AlIn3Ga2As6 (space group P1) | LAK (remark: doubtful: it includes the strain energy of another functional's geometry) | energy of mixing from In2GaAs3 and Al2GaAs3 in the Cc structure: 8.962 meV/atom